Relaxed structures from a DFT study of Sc(MeCp)3 adsorbed on Sc/Si-terminated ScSi(010) (axes c < a < b)

They can include metastable forms and reference structures, such as a clean host or a free molecule. Learned potentials proposed many of the starting structures, and made any amorphous part.

A slab (C18H21Sc45Si44, net moment 0.7 μB), relaxed in rev-vdW-DF2 with the first 44 atoms held:
128
Lattice="13.552 0 0 -4.034 11.804 0 0 0 30" pbc="T T F"
Sc 0.741 0.536 6
Sc 8.998 1.61 6
Sc 3.703 2.683 6
Sc 11.96 3.756 6
Sc 6.666 4.829 6
Sc 1.371 5.902 6
Sc 9.628 6.975 6
Sc 4.334 8.048 6
Sc -0.961 9.121 6
Sc 7.296 10.194 6
Sc 2.001 11.267 6
Si 3.388 0 6.562
Si 11.645 1.073 6.562
Si 6.35 2.146 6.562
Si 1.056 3.219 6.562
Si 9.313 4.292 6.562
Si 4.018 5.365 6.562
Si -1.276 6.439 6.562
Si 6.981 7.512 6.562
Si 1.686 8.585 6.562
Si 9.943 9.658 6.562
Si 4.649 10.731 6.562
Si 10.164 0 8.182
Si 4.869 1.073 8.182
Si -0.425 2.146 8.182
Si 7.832 3.219 8.182
Si 2.537 4.292 8.182
Si 10.794 5.365 8.182
Si 5.5 6.439 8.182
Si 0.205 7.512 8.182
Si 8.462 8.585 8.182
Si 3.167 9.658 8.182
Si -2.127 10.731 8.182
Sc 7.517 0.536 8.744
Sc 2.222 1.61 8.744
Sc 10.479 2.683 8.744
Sc 5.184 3.756 8.744
Sc -0.11 4.829 8.744
Sc 8.147 5.902 8.744
Sc 2.852 6.975 8.744
Sc -2.442 8.048 8.744
Sc 5.815 9.121 8.744
Sc 0.52 10.194 8.744
Sc 8.777 11.267 8.744
Sc 10.164 0 10.944
Sc 4.866 1.076 10.926
Sc -0.432 2.143 10.94
Sc 7.838 3.22 10.93
Sc 10.803 5.361 10.939
Sc 0.209 7.509 10.942
Sc 8.465 8.592 10.94
Sc 3.165 9.651 10.94
Sc -2.139 10.728 10.935
Sc 2.548 4.298 10.96
Sc 5.494 6.432 10.956
Si 7.512 0.539 11.499
Si 2.222 1.612 11.482
Si 10.479 2.679 11.497
Si 5.184 3.761 11.519
Si -0.091 4.832 11.499
Si 8.149 5.902 11.476
Si 2.859 6.963 11.536
Si -2.444 8.046 11.489
Si 5.806 9.114 11.49
Si 0.514 10.201 11.487
Si 8.77 11.267 11.498
Si 3.701 2.667 13.127
Si 6.698 4.819 13.118
Si 4.336 8.036 13.134
Si -0.979 9.126 13.145
Si 1.989 11.285 13.139
Si 0.738 0.538 13.165
Si 8.994 1.606 13.172
Si 11.969 3.752 13.166
Si 1.384 5.905 13.179
Si 9.629 6.972 13.164
Si 7.286 10.189 13.173
Sc 3.383 0.001 13.556
Sc 11.644 1.072 13.574
Sc 6.343 2.153 13.582
Sc 1.061 3.214 13.574
Sc 9.322 4.29 13.557
Sc -1.271 6.439 13.559
Sc 6.985 7.503 13.562
Sc 1.65 8.628 13.607
Sc 9.936 9.656 13.57
Sc 4.637 10.719 13.594
Sc 4.095 5.306 13.943
H 2.693 7.978 15.351
H 3.74 11.253 15.748
H 5.194 2.029 15.794
H 4.813 9.77 15.85
H 6.735 3.012 15.891
H 4.511 7.45 16.114
C 2.183 8.608 16.105
C 4.92 4.129 16.228
C 5.451 5.442 16.217
H 6.512 5.689 16.213
H 2.134 5.992 16.178
C 4.38 6.369 16.234
C 5.716 2.865 16.308
H 2.807 3.408 16.313
C 3.505 4.244 16.259
C 3.155 5.619 16.257
C 4.081 10.403 16.397
H 0.279 7.477 16.562
C 1.021 8.216 16.859
C 2.89 9.618 16.853
H 4.624 10.859 17.237
H 5.869 2.525 17.347
C 0.987 9.018 18.021
C 2.124 9.866 18.019
Sc 2.999 7.5 18.092
H 6.558 6.352 18.684
H 0.224 8.982 18.796
H 2.378 10.588 18.795
H 6.507 8.094 19.046
H 4.305 4.884 19.129
C 6.246 7.096 19.43
C 3.974 5.823 19.572
C 4.783 6.98 19.736
C 2.66 6.111 20.043
H 1.821 5.419 20.072
H 6.848 6.927 20.338
C 3.959 7.993 20.296
C 2.657 7.457 20.497
H 4.282 9.002 20.547
H 1.807 7.988 20.919

A slab (C18H21Sc45Si44, net moment 0.7 μB), relaxed in rev-vdW-DF2 with the first 44 atoms held:
128
Lattice="13.552 0 0 -4.034 11.804 0 0 0 30" pbc="T T F"
Sc 0.741 0.536 6
Sc 8.998 1.61 6
Sc 3.703 2.683 6
Sc 11.96 3.756 6
Sc 6.666 4.829 6
Sc 1.371 5.902 6
Sc 9.628 6.975 6
Sc 4.334 8.048 6
Sc -0.961 9.121 6
Sc 7.296 10.194 6
Sc 2.001 11.267 6
Si 3.388 0 6.562
Si 11.645 1.073 6.562
Si 6.35 2.146 6.562
Si 1.056 3.219 6.562
Si 9.313 4.292 6.562
Si 4.018 5.365 6.562
Si -1.276 6.439 6.562
Si 6.981 7.512 6.562
Si 1.686 8.585 6.562
Si 9.943 9.658 6.562
Si 4.649 10.731 6.562
Si 10.164 0 8.182
Si 4.869 1.073 8.182
Si -0.425 2.146 8.182
Si 7.832 3.219 8.182
Si 2.537 4.292 8.182
Si 10.794 5.365 8.182
Si 5.5 6.439 8.182
Si 0.205 7.512 8.182
Si 8.462 8.585 8.182
Si 3.167 9.658 8.182
Si -2.127 10.731 8.182
Sc 7.517 0.536 8.744
Sc 2.222 1.61 8.744
Sc 10.479 2.683 8.744
Sc 5.184 3.756 8.744
Sc -0.11 4.829 8.744
Sc 8.147 5.902 8.744
Sc 2.852 6.975 8.744
Sc -2.442 8.048 8.744
Sc 5.815 9.121 8.744
Sc 0.52 10.194 8.744
Sc 8.777 11.267 8.744
Sc 10.165 0.002 10.944
Sc 4.867 1.077 10.927
Sc -0.431 2.144 10.94
Sc 7.839 3.221 10.93
Sc 10.805 5.362 10.939
Sc 0.211 7.51 10.943
Sc 8.467 8.593 10.94
Sc 3.166 9.652 10.94
Sc -2.138 10.729 10.936
Sc 2.549 4.299 10.961
Sc 5.495 6.434 10.956
Si 7.513 0.54 11.499
Si 2.223 1.614 11.483
Si 10.48 2.68 11.496
Si 5.185 3.762 11.518
Si -0.09 4.833 11.5
Si 8.15 5.903 11.476
Si 2.86 6.964 11.536
Si -2.443 8.047 11.489
Si 5.807 9.115 11.489
Si 0.516 10.202 11.488
Si 8.771 11.269 11.498
Si 3.702 2.67 13.128
Si 6.699 4.82 13.117
Si 4.338 8.039 13.132
Si -0.976 9.127 13.147
Si 1.991 11.286 13.139
Si 0.74 0.539 13.165
Si 8.996 1.608 13.171
Si 11.97 3.754 13.166
Si 1.386 5.907 13.181
Si 9.63 6.973 13.164
Si 7.288 10.191 13.172
Sc 3.384 0.003 13.556
Sc 11.645 1.073 13.573
Sc 6.344 2.154 13.582
Sc 1.062 3.216 13.574
Sc 9.322 4.292 13.557
Sc -1.27 6.44 13.561
Sc 6.986 7.504 13.561
Sc 1.653 8.63 13.61
Sc 9.937 9.657 13.57
Sc 4.64 10.722 13.591
Sc 4.096 5.31 13.943
H 2.718 8.01 15.355
H 3.77 11.284 15.729
H 5.184 2.035 15.79
H 4.848 9.8 15.829
H 6.731 3.009 15.896
H 4.536 7.459 16.098
C 2.216 8.64 16.115
C 4.921 4.136 16.227
C 5.461 5.445 16.208
H 6.524 5.684 16.197
H 2.149 6.02 16.187
C 4.397 6.38 16.229
C 5.709 2.867 16.309
H 2.803 3.431 16.326
C 3.507 4.262 16.264
C 3.167 5.638 16.261
C 4.118 10.436 16.378
H 0.322 7.507 16.604
C 2.933 9.652 16.85
C 1.067 8.248 16.888
H 4.668 10.898 17.21
H 5.855 2.524 17.347
C 1.049 9.052 18.049
C 2.185 9.902 18.027
Sc 3.071 7.543 18.095
H 6.639 6.304 18.629
H 0.299 9.016 18.835
H 2.45 10.626 18.797
H 6.62 8.067 18.879
H 4.359 4.923 19.156
C 6.359 7.099 19.334
C 4.065 5.881 19.584
C 4.904 7.023 19.689
C 2.774 6.212 20.091
H 1.922 5.541 20.169
H 6.985 6.982 20.233
C 4.123 8.07 20.247
C 2.817 7.569 20.508
H 4.478 9.077 20.46
H 1.995 8.131 20.944

A slab (C18H21Sc45Si44, net moment 0.7 μB), relaxed in rev-vdW-DF2 with the first 44 atoms held:
128
Lattice="13.552 0 0 -4.034 11.804 0 0 0 30" pbc="T T F"
Sc 0.741 0.536 6
Sc 8.998 1.61 6
Sc 3.703 2.683 6
Sc 11.96 3.756 6
Sc 6.666 4.829 6
Sc 1.371 5.902 6
Sc 9.628 6.975 6
Sc 4.334 8.048 6
Sc -0.961 9.121 6
Sc 7.296 10.194 6
Sc 2.001 11.267 6
Si 3.388 0 6.562
Si 11.645 1.073 6.562
Si 6.35 2.146 6.562
Si 1.056 3.219 6.562
Si 9.313 4.292 6.562
Si 4.018 5.365 6.562
Si -1.276 6.439 6.562
Si 6.981 7.512 6.562
Si 1.686 8.585 6.562
Si 9.943 9.658 6.562
Si 4.649 10.731 6.562
Si 10.164 0 8.182
Si 4.869 1.073 8.182
Si -0.425 2.146 8.182
Si 7.832 3.219 8.182
Si 2.537 4.292 8.182
Si 10.794 5.365 8.182
Si 5.5 6.439 8.182
Si 0.205 7.512 8.182
Si 8.462 8.585 8.182
Si 3.167 9.658 8.182
Si -2.127 10.731 8.182
Sc 7.517 0.536 8.744
Sc 2.222 1.61 8.744
Sc 10.479 2.683 8.744
Sc 5.184 3.756 8.744
Sc -0.11 4.829 8.744
Sc 8.147 5.902 8.744
Sc 2.852 6.975 8.744
Sc -2.442 8.048 8.744
Sc 5.815 9.121 8.744
Sc 0.52 10.194 8.744
Sc 8.777 11.267 8.744
Sc 10.157 0 10.93
Sc 4.876 1.076 10.939
Sc -0.423 2.143 10.927
Sc 7.832 3.219 10.944
Sc 2.548 4.296 10.935
Sc 10.797 5.372 10.94
Sc 5.496 6.431 10.94
Sc 0.2 7.515 10.942
Sc 3.158 9.663 10.938
Sc 8.468 8.591 10.956
Sc -2.139 10.726 10.96
Si 7.516 0.54 11.497
Si 2.221 1.607 11.482
Si 10.483 2.681 11.5
Si 5.191 3.756 11.498
Si -0.106 4.822 11.487
Si 8.156 5.91 11.49
Si 2.854 6.977 11.489
Si -2.449 8.061 11.535
Si 5.812 9.121 11.476
Si 0.501 10.192 11.499
Si 8.777 11.263 11.519
Si 0.742 0.552 13.128
Si 11.972 3.739 13.141
Si 1.387 5.898 13.146
Si 9.626 6.987 13.133
Si 7.263 10.205 13.118
Si 9.001 1.614 13.172
Si 3.705 2.681 13.165
Si 6.675 4.834 13.173
Si 4.333 8.051 13.164
Si -0.975 9.118 13.179
Si 1.992 11.271 13.166
Sc 3.382 0.005 13.573
Sc 11.652 1.067 13.583
Sc 6.351 2.148 13.573
Sc 1.061 3.218 13.556
Sc 9.323 4.305 13.595
Sc 4.026 5.367 13.57
Sc -1.241 6.395 13.606
Sc 6.977 7.521 13.562
Sc 1.68 8.585 13.559
Sc 4.639 10.733 13.557
Sc 9.865 9.717 13.94
H -2.275 7.045 15.353
H 12.791 1.188 15.804
H 10.204 3.782 15.763
H 9.137 5.271 15.836
H 11.252 0.2 15.89
C -1.781 6.418 16.121
H 9.456 7.572 16.109
C 9.583 8.653 16.226
H -1.725 9.037 16.162
H 7.448 9.323 16.23
C 8.508 9.575 16.22
C 9.034 10.89 16.231
C 12.269 0.348 16.313
C -2.747 9.407 16.25
C -3.102 10.781 16.256
H -2.407 11.619 16.31
C 9.857 4.639 16.399
H 0.125 7.537 16.592
C 11.044 5.422 16.867
C -0.625 6.804 16.884
H 9.299 4.192 17.234
H 12.11 0.683 17.351
C -1.759 5.178 18.047
C -0.613 6.015 18.055
Sc 10.937 7.544 18.1
H 11.525 4.461 18.822
H 0.142 6.05 18.836
H 9.657 10.17 19.063
H 8.1 7.986 19.333
C 9.946 9.234 19.537
C 9.131 8.082 19.669
C -2.322 8.927 20.076
H -1.477 9.609 20.152
C 9.906 7.066 20.286
H 9.566 6.061 20.532
C -2.348 7.586 20.556
H -0.265 7.283 21.044
H -1.261 5.81 21.147
C -1.257 6.897 21.318
H -1.383 7.056 22.401

A slab (C18H21Sc45Si44, net moment 0.7 μB), relaxed in rev-vdW-DF2 with the first 44 atoms held:
128
Lattice="13.552 0 0 -4.034 11.804 0 0 0 30" pbc="T T F"
Sc 0.741 0.536 6
Sc 8.998 1.61 6
Sc 3.703 2.683 6
Sc 11.96 3.756 6
Sc 6.666 4.829 6
Sc 1.371 5.902 6
Sc 9.628 6.975 6
Sc 4.334 8.048 6
Sc -0.961 9.121 6
Sc 7.296 10.194 6
Sc 2.001 11.267 6
Si 3.388 0 6.562
Si 11.645 1.073 6.562
Si 6.35 2.146 6.562
Si 1.056 3.219 6.562
Si 9.313 4.292 6.562
Si 4.018 5.365 6.562
Si -1.276 6.439 6.562
Si 6.981 7.512 6.562
Si 1.686 8.585 6.562
Si 9.943 9.658 6.562
Si 4.649 10.731 6.562
Si 10.164 0 8.182
Si 4.869 1.073 8.182
Si -0.425 2.146 8.182
Si 7.832 3.219 8.182
Si 2.537 4.292 8.182
Si 10.794 5.365 8.182
Si 5.5 6.439 8.182
Si 0.205 7.512 8.182
Si 8.462 8.585 8.182
Si 3.167 9.658 8.182
Si -2.127 10.731 8.182
Sc 7.517 0.536 8.744
Sc 2.222 1.61 8.744
Sc 10.479 2.683 8.744
Sc 5.184 3.756 8.744
Sc -0.11 4.829 8.744
Sc 8.147 5.902 8.744
Sc 2.852 6.975 8.744
Sc -2.442 8.048 8.744
Sc 5.815 9.121 8.744
Sc 0.52 10.194 8.744
Sc 8.777 11.267 8.744
Sc 10.164 0.006 10.925
Sc 4.861 1.069 10.94
Sc -0.42 2.152 10.932
Sc 2.542 4.29 10.943
Sc 5.505 6.437 10.938
Sc 0.206 7.518 10.941
Sc 8.462 8.582 10.942
Sc 3.158 9.655 10.933
Sc -2.125 10.732 10.942
Sc 7.842 3.226 10.956
Sc 10.787 5.361 10.962
Si 7.518 0.539 11.477
Si 2.225 1.612 11.498
Si 10.478 2.691 11.52
Si 5.197 3.759 11.49
Si -0.111 4.832 11.484
Si 8.157 5.894 11.535
Si 2.852 6.973 11.494
Si -2.454 8.038 11.499
Si 5.807 9.128 11.485
Si 0.516 10.194 11.495
Si 8.776 11.276 11.494
Si 9.001 1.583 13.119
Si 11.98 3.756 13.132
Si 6.676 4.825 13.134
Si 4.319 8.058 13.136
Si 7.292 10.216 13.146
Si 0.74 0.539 13.167
Si 3.714 2.686 13.172
Si 1.374 5.903 13.17
Si 9.621 6.966 13.178
Si -0.965 9.121 13.168
Si 2.002 11.27 13.163
Sc 3.389 0.001 13.573
Sc 11.646 1.084 13.584
Sc 6.361 2.141 13.564
Sc 1.061 3.221 13.559
Sc 4.032 5.369 13.593
Sc -1.273 6.438 13.573
Sc 6.947 7.561 13.602
Sc 1.681 8.59 13.568
Sc 9.939 9.654 13.56
Sc 4.645 10.73 13.555
Sc 9.344 4.207 13.944
H 7.292 6.399 15.352
H 12.095 2.123 15.809
H 3.842 6.377 15.781
H 10.669 0.978 15.884
H 4.944 4.917 15.855
H 7.182 4.518 16.148
C 6.836 7.082 16.096
C 8.777 2.978 16.232
C 10.192 3.054 16.232
C 8.248 4.291 16.24
H 9.333 6.294 16.158
C 11.131 1.893 16.313
H 8.197 2.055 16.25
C 10.542 4.429 16.251
H 11.56 4.817 16.286
C 9.354 5.206 16.255
C 4.564 5.798 16.416
H 8.468 8.588 16.517
C 7.549 8.095 16.829
C 5.67 6.705 16.858
H 3.981 5.41 17.263
H 11.395 1.632 17.351
C 5.661 7.529 18.011
C 6.797 8.377 17.991
Sc 7.69 6.024 18.093
H 11.307 5.509 18.82
H 4.896 7.512 18.786
H 7.056 9.109 18.754
H 9.333 3.604 19.1
H 10.97 7.156 19.407
C 8.823 4.449 19.561
C 10.853 6.087 19.637
C 9.414 5.716 19.833
H 6.743 3.669 19.895
C 7.454 4.489 19.958
C 8.399 6.539 20.39
C 7.197 5.785 20.473
H 11.436 5.881 20.55
H 8.53 7.573 20.705
H 6.245 6.144 20.858

A slab (C18H21Sc45Si44), relaxed in rev-vdW-DF2 with the first 44 atoms held:
128
Lattice="13.552 0 0 -4.034 11.804 0 0 0 30" pbc="T T F"
Sc 0.741 0.536 6
Sc 8.998 1.61 6
Sc 3.703 2.683 6
Sc 11.96 3.756 6
Sc 6.666 4.829 6
Sc 1.371 5.902 6
Sc 9.628 6.975 6
Sc 4.334 8.048 6
Sc -0.961 9.121 6
Sc 7.296 10.194 6
Sc 2.001 11.267 6
Si 3.388 0 6.562
Si 11.645 1.073 6.562
Si 6.35 2.146 6.562
Si 1.056 3.219 6.562
Si 9.313 4.292 6.562
Si 4.018 5.365 6.562
Si -1.276 6.439 6.562
Si 6.981 7.512 6.562
Si 1.686 8.585 6.562
Si 9.943 9.658 6.562
Si 4.649 10.731 6.562
Si 10.164 0 8.182
Si 4.869 1.073 8.182
Si -0.425 2.146 8.182
Si 7.832 3.219 8.182
Si 2.537 4.292 8.182
Si 10.794 5.365 8.182
Si 5.5 6.439 8.182
Si 0.205 7.512 8.182
Si 8.462 8.585 8.182
Si 3.167 9.658 8.182
Si -2.127 10.731 8.182
Sc 7.517 0.536 8.744
Sc 2.222 1.61 8.744
Sc 10.479 2.683 8.744
Sc 5.184 3.756 8.744
Sc -0.11 4.829 8.744
Sc 8.147 5.902 8.744
Sc 2.852 6.975 8.744
Sc -2.442 8.048 8.744
Sc 5.815 9.121 8.744
Sc 0.52 10.194 8.744
Sc 8.777 11.267 8.744
Sc 10.174 0.018 10.949
Sc 4.868 1.061 10.94
Sc 2.511 4.286 10.941
Sc 5.497 6.433 10.917
Sc 0.207 7.507 10.928
Sc 8.468 8.58 10.918
Sc 3.167 9.665 10.935
Sc -2.113 10.727 10.929
Sc -0.435 2.149 10.956
Sc 7.837 3.224 10.964
Sc 10.779 5.359 10.968
Si 7.532 0.553 11.504
Si 2.224 1.608 11.501
Si 5.171 3.749 11.472
Si -0.142 4.816 11.526
Si 8.151 5.894 11.521
Si 2.85 6.978 11.476
Si -2.44 8.037 11.48
Si 5.818 9.12 11.481
Si 0.528 10.188 11.496
Si 8.792 11.261 11.485
Si 10.472 2.706 11.567
Si 0.768 0.527 13.135
Si 6.629 4.833 13.086
Si 1.372 5.922 13.103
Si 9.639 6.982 13.123
Si 7.302 10.17 13.118
Si 8.998 1.622 13.181
Si 3.698 2.682 13.177
Si 4.336 8.049 13.153
Si -0.957 9.105 13.163
Si 2.012 11.271 13.167
Si 11.921 3.74 13.256
Sc 4.007 5.371 13.54
Sc 9.954 9.65 13.536
Sc 11.707 1.059 13.611
Sc 6.347 2.156 13.579
Sc 1.014 3.219 13.645
Sc -1.276 6.425 13.597
Sc 6.987 7.508 13.563
Sc 1.689 8.581 13.565
Sc 4.657 10.731 13.562
Sc -0.635 11.79 13.565
Sc 9.222 4.37 14.067
H 7.976 11.512 15.225
H 1.757 4.326 15.4
H 8.045 7.812 15.638
H -0.274 6.035 15.712
H 6.454 6.896 15.777
C 11.988 0.474 16.032
H 6.559 4.219 16.049
C 0.913 4.157 16.107
C 8.228 5.701 16.14
H 9.812 0.937 16.248
C 7.626 4.41 16.155
C 7.492 7.001 16.167
Sc 12.392 2.905 16.291
C -0.111 5.149 16.334
C 9.616 5.518 16.344
C 8.623 3.445 16.381
H 10.347 6.319 16.448
H 8.45 2.379 16.49
C 9.877 4.122 16.493
C 10.809 0.949 16.684
H 2.411 1.861 16.699
H 0.54 0.292 16.762
C 13.065 0.589 16.961
H 10.693 3.758 17.139
H 7.362 7.38 17.194
C 1.072 3.431 17.334
C 2.161 2.44 17.604
C -0.621 4.968 17.637
H 3.082 2.962 17.915
C 11.163 1.4 17.987
C 12.551 1.136 18.148
H -1.41 5.551 18.109
C 0.109 3.916 18.247
H 1.895 1.738 18.406
H 9.386 2.43 18.696
H -0.434 1.34 19.054
C 10.245 1.863 19.079
H -0.042 3.56 19.264
H 9.846 0.999 19.637
H 10.776 2.501 19.802
